Calculated properties

Within RPBE//r2SCAN+rVV10, the reaction HBr(g) → HBr(surface, split or whole) on initially bare wurtzite ZnO(10-10), after adsorbing 0.7 HBr per nm² (1.34 nm² cell) (remark: not checked against measurements) is found to have a mean reaction energy (from zero up to this coverage) of -1.82 eV. The reaction F(g) → F(surface) on Mo(110)-(2×1)-O (0.5 ML, threefold hollow sites) after adsorption of 10.7 F atoms/nm² (1.12 nm² cell) was studied in rev-vdW-DF2//r2SCAN+rVV10 (remark: r2SCAN+rVV10 missed its lab check; a rebuilt layer, which a real surface needn't reach), where its mean reaction energy (from zero up to this coverage) equals -4.60 eV. The reaction 1/2 H2(g) → H(surface) on Al(111) + 14.5 H/nm² (adsorbed on the bare surface) (0.83 nm² cell) was studied in RPBE//r2SCAN+rVV10 (remark: r2SCAN+rVV10 missed its lab check; a rebuilt layer, which a real surface needn't reach), where its mean reaction energy (from zero up to this coverage) equals 0.19 eV and its mean reaction energy (from 10.9 per nm² up to this coverage) equals 0.14 eV. Within RPBE//r2SCAN+rVV10, the reaction O(surface) + Br2(g) → 2 Br(surface) + 1/2 O2(g) on initially bare bixbyite In2O3(111), after replacing 0.6 O per nm² by 2 Br each (1.78 nm² cell) (remark: not checked against measurements) is found to have a mean reaction energy (from zero up to this coverage) of -1.12 eV. Within rev-vdW-DF2//r2SCAN+rVV10, the reaction O(surface) + F2(g) → 2 F(surface) + 1/2 O2(g) on rearranged form of amorphous HfO2 with F, after replacing 2.5 O per nm² by 2 F each (1.20 nm² cell) (remark: not checked against measurements; a rebuilt layer, which a real surface needn't reach; one patch of a glass that a learned potential made; the slab may be too thin) is found to have a mean reaction energy (from zero up to this coverage) of -4.47 eV. The reaction OH(surface) + HCl(g) → Cl(surface) + H2O(g) on InGaZnO4 (amorphous, OH-terminated, rearranged) with Cl substituted for OH at an areal density of 3.4 nm⁻² (1.16 nm² cell) was studied in HSE06//r2SCAN+rVV10 (remark: not checked against measurements; a rebuilt layer, which a real surface needn't reach; one patch of a glass that a learned potential made), where its mean reaction energy (from zero up to this coverage) equals -0.70 eV and its mean reaction energy (from 1.7 per nm² up to this coverage) equals -0.58 eV. Within RPBE//r2SCAN+rVV10, the reaction H(g) → H(surface) on initially bare diamond(100), with symmetric dimers (2×1), after adsorbing 2.0 H per nm² (1.01 nm² cell) (remark: r2SCAN+rVV10 missed its lab check on metals; r2SCAN+rVV10's magnetism here may be an artefact) is found to have a mean reaction energy (from zero up to this coverage) of -4.17 eV. The reaction 1/2 O2(g) → O(surface) on Cu(110) + 5.6 O/nm² (adsorbed on the bare surface) (0.72 nm² cell) was studied in rev-vdW-DF2//r2SCAN+rVV10 (remark: r2SCAN+rVV10 missed its lab check; a rebuilt layer, which a real surface needn't reach), where its mean reaction energy (from zero up to this coverage) equals -1.96 eV and its mean reaction energy (from 2.8 per nm² up to this coverage) equals -2.09 eV. The reaction HF(g) → HF(surface, split or whole) on initially clean amorphous Al2O3 after adsorption of 7.2 HF/nm² (1.11 nm² cell) was studied in RPBE//r2SCAN+rVV10 (remark: not checked against measurements; a rebuilt layer, which a real surface needn't reach; one patch of a glass that a learned potential made), where its mean reaction energy (from zero up to this coverage) equals -1.15 eV and its mean reaction energy (from 5.4 per nm² up to this coverage) equals -1.11 eV. The reaction 1/2 O2(g) → O(surface) on 4H-SiC(0001), with one H on each top Si atom, after adsorbing 12.2 O per nm² (0.98 nm² cell) was studied in HSE06//r2SCAN+rVV10 (remark: r2SCAN+rVV10 missed its lab check on metals; a rebuilt layer, which a real surface needn't reach; on the hexagonally stacked one of this polytype's two terraces), where its mean reaction energy (from zero up to this coverage) equals -4.28 eV and its mean reaction energy (from 6.1 per nm² up to this coverage) equals -4.88 eV. The reaction NH2(surface) + 1/2 F2(g) → F(surface) + 1/2 N2(g) + H2(g) on AlN(0001) with a mixed termination of 75% Al–NH2 and 25% Al–NH3, after F replaces 3.0 × 10¹⁴ NH2 per cm² (1.00 nm² cell) was studied in r2SCAN+rVV10 (remark: not checked against measurements; the polar slab has an unscreened field), where its mean reaction energy (from zero up to this coverage) equals -3.45 eV. Within r2SCAN+rVV10, the reaction S(g) → S(surface) on Ir(111) + 11.8 S/nm² (adsorbed on the bare surface) (0.76 nm² cell) (remark: this method missed its lab check; a rebuilt layer, which a real surface needn't reach) is found to have a mean reaction energy (from zero up to this coverage) of -4.34 eV. Within RPBE//r2SCAN+rVV10, the reaction O(g) → O(surface) on O-covered TiN(100) at a coverage of 22.4 O atoms/nm², starting from the clean surface (0.71 nm² cell) (remark: not checked against measurements; a rebuilt layer, which a real surface needn't reach; the slab may be too thin) is found to have a mean reaction energy (from zero up to this coverage) of -5.47 eV. The reaction O(surface) + 2 HF(g) → 2 F(surface) + H2O(g) on rearranged form of fluorinated β-Ga2O3(010), with terminal F and bridging F, after replacing 2.9 O per nm² by 2 F each (1.37 nm² cell) was studied in r2SCAN+rVV10 (remark: not checked against measurements; a rebuilt layer, which a real surface needn't reach), where its mean reaction energy (from zero up to this coverage) equals -1.14 eV and its mean reaction energy (from 2.2 per nm² up to this coverage) equals -1.49 eV. Within r2SCAN+rVV10, the reaction NH2(surface) + 1/2 F2(g) → F(surface) + 1/2 N2(g) + H2(g) on GaN(0001) with a mixed termination of 75% Ga–NH2 and 25% Ga–NH3, after F replaces 8.6 × 10¹⁴ NH2 per cm² (1.05 nm² cell) (remark: not checked against measurements; the polar slab has an unscreened field) is found to have a mean reaction energy (from zero up to this coverage) of -2.66 eV. The reaction F(g) → F(surface) on F-covered InP(110) at a coverage of 8.2 F atoms/nm², starting from the clean surface (1.47 nm² cell) was studied in RPBE//r2SCAN+rVV10 (remark: r2SCAN+rVV10 missed its lab check on metals; a rebuilt layer, which a real surface needn't reach), where its mean reaction energy (from zero up to this coverage) equals -4.06 eV. Within rev-vdW-DF2//r2SCAN+rVV10, the reaction O(g) → O(surface) on monolayer MoS2, after adsorbing 5.7 O per nm² (1.40 nm² cell) (remark: not checked against measurements; a rebuilt layer, which a real surface needn't reach) is found to have a mean reaction energy (from zero up to this coverage) of -4.13 eV. The reaction 1/2 H2(g) → H(surface) on initially bare Si(111), with adatoms and rest atoms (2×2), after adsorbing 11.7 H per nm² (1.53 nm² cell) was studied in rev-vdW-DF2//r2SCAN+rVV10 (remark: r2SCAN+rVV10 missed its lab check on metals; a rebuilt layer, which a real surface needn't reach), where its mean reaction energy (from zero up to this coverage) equals -0.64 eV and its mean reaction energy (from 10.4 per nm² up to this coverage) equals -0.13 eV. Within HSE06//r2SCAN+rVV10, the reaction OH(surface) + HBr(g) → Br(surface) + H2O(g) on hydroxylated monoclinic ZrO2(-111) surface bearing 4.5 bridging OH/nm², after 4.5 OH/nm² were substituted by Br (1.33 nm² cell) (remark: not checked against measurements) is found to have a mean reaction energy (from zero up to this coverage) of -0.37 eV and a mean reaction energy (from 3.0 per nm² up to this coverage) of -0.02 eV. The reaction OH(surface) + HF(g) → F(surface) + H2O(g) on hydroxylated anatase TiO2(001) surface bearing 4.7 terminal OH/nm², after 3.1 OH/nm² were substituted by F (1.28 nm² cell) was studied in HSE06//r2SCAN+rVV10 (remark: not checked against measurements; a rebuilt layer, which a real surface needn't reach), where its mean reaction energy (from zero up to this coverage) equals -0.42 eV and its mean reaction energy (from 1.6 per nm² up to this coverage) equals -0.38 eV. The reaction HCl(g) → HCl(surface, split or whole) on initially bare rutile SnO2(110), after adsorbing 7.0 HCl per nm² (1.29 nm² cell) was studied in HSE06//r2SCAN+rVV10 (remark: not checked against measurements; a rebuilt layer, which a real surface needn't reach; sensitive to the slab's thickness), where its mean reaction energy (from zero up to this coverage) equals -1.30 eV and its mean reaction energy (from 4.7 per nm² up to this coverage) equals -0.29 eV. The reaction OH(surface) + 1/2 Cl2(g) → Cl(surface) + 1/2 O2(g) + 1/2 H2(g) on α-quartz SiO2(0001) with 9.7 geminal silanols per nm², after replacing 0.7 OH per nm² by Cl (1.44 nm² cell) was studied in RPBE//r2SCAN+rVV10 (remark: not checked against measurements), where its mean reaction energy (from zero up to this coverage) equals 1.94 eV. The reaction 1/2 Cl2(g) → Cl(surface) on initially bare NiAl(110), after adsorbing 13.0 Cl per nm² (0.92 nm² cell) was studied in r2SCAN+rVV10 (remark: this method missed its lab check; a rebuilt layer, which a real surface needn't reach), where its mean reaction energy (from zero up to this coverage) equals -2.06 eV and its mean reaction energy (from 8.7 per nm² up to this coverage) equals -1.76 eV. Within r2SCAN+rVV10, the reaction H2O(g) → O(surface) + H2(g) on W(110) + 4.7 O/nm² (adsorbed on the bare surface) (0.85 nm² cell) (remark: this method missed its lab check) is found to have a mean reaction energy (from zero up to this coverage) of -2.05 eV.